Calculated properties

Crystal & System & Method & Remark & E$_{removal}$ (easiest site found, any ligands from the surface) [eV] \\
\hline
initially clean NbN(100) with 5.2 nm⁻² of N replaced, each by 3 F & removal of one surface atom as NbF5(g), 0.78 nm² cell & RPBE//r²SCAN+rVV10 & not checked against measurements; a rebuilt layer, which a real surface needn't reach; an upper bound; the slab may be too thin & 1.85 \\
restructured amorphous Si$_3$N$_4$ surface with F and NH, at a HF coverage of 0.9 nm⁻² & removal of one surface atom as SiF4(g), 1.16 nm² cell & r²SCAN+rVV10 & not checked against measurements; a rebuilt layer, which a real surface needn't reach; an upper bound; one patch of a glass that a learned potential made & 6.96 \\
O-covered Nb(110) at a coverage of 6.5 O atoms/nm², starting from the clean surface & removal of one surface atom as Nb(g), 0.92 nm² cell & r²SCAN+rVV10 & not checked against measurements; an upper bound & 7.36 \\
4H-SiC(000$\bar{1}$) with a full H monolayer on the surface C atoms, after 9.2 nm⁻² of the H have been replaced by Cl & removal of one surface atom as SiCl4(g), 0.98 nm² cell & HSE06//r²SCAN+rVV10 & not checked against measurements; a rebuilt layer, which a real surface needn't reach; an upper bound; on the hexagonally stacked one of this polytype's two terraces & 6.48 \\
rearranged form of hydroxylated tetragonal SrTiO3(001), SrO-ended, with OH that bridge two Sr and lattice OH, after replacing 3.3 OH per nm² by Br & removal of one surface atom as SrBr2(g), 1.21 nm² cell & rev-vdW-DF2//r²SCAN+rVV10 & not checked against measurements; an upper bound & 3.98 \\
initially bare Si(111), with adatoms and rest atoms (2×2), after adsorbing 2.0 HF per nm² & removal of one surface atom as SiF(g), 1.53 nm² cell & RPBE//r²SCAN+rVV10 & not checked against measurements; a rebuilt layer, which a real surface needn't reach; an upper bound & 4.32 \\
initially unpassivated AlN(10$\bar{1}$0) with chlorine adsorbed to an areal density of 8.6 atoms/nm² & removal of one surface atom as AlCl3(g), 0.93 nm² cell & HSE06//r²SCAN+rVV10 & not checked against measurements; a rebuilt layer, which a real surface needn't reach; an upper bound & 2.64 \\
initially bare Al(100), after adsorbing 3.1 I per nm² & removal of one surface atom as AlI(g), 1.27 nm² cell & r²SCAN+rVV10 & not checked against measurements; a rebuilt layer, which a real surface needn't reach; an upper bound & 2.46 \\
Br-covered Rh(100) at a coverage of 7.0 Br atoms/nm², starting from the clean surface & removal of one surface atom as RhBr3(g), 1.15 nm² cell & r²SCAN+rVV10 & not checked against measurements; an upper bound; its electronic state is in doubt; r2SCAN+rVV10's magnetism here may be an artefact & 7.23 \\
O-covered Ir(111) at a coverage of 23.6 O atoms/nm², starting from the clean surface & removal of one surface atom as IrO3(g), 0.76 nm² cell & RPBE//r²SCAN+rVV10 & not checked against measurements; a rebuilt layer, which a real surface needn't reach; an upper bound; r2SCAN+rVV10's magnetism here may be an artefact & 1.33 \\
fluorinated monoclinic ZrO$_2$ (001) slab, 7.5 bridging F per nm², 1.9 O per nm² replaced by 2 F each & removal of one surface atom as ZrF4(g), 1.07 nm² cell & RPBE//r²SCAN+rVV10 & not checked against measurements; a rebuilt layer, which a real surface needn't reach; an upper bound & 1.79 \\
initially unpassivated ZrN(100) with hydrogen adsorbed to an areal density of 2.4 atoms/nm² & removal of one surface atom as ZrH(g), 0.84 nm² cell & RPBE//r²SCAN+rVV10 & not checked against measurements; an upper bound & 7.61 \\